## a-HfO$_2$ with an OH site density of 6.7 sites/nm², reaction HCOOH → O2CH* + H* (by O-H scission), in-plane cell area 1.19 nm²
r2SCAN+rVV10 results
remark: one patch of a glass that a learned potential made; the saddle may be that of another motion
Bader charge of the reacting Hf atom at the transition state: 2.68 e
Bader charge of the reacting H atom at the transition state: 0.66 e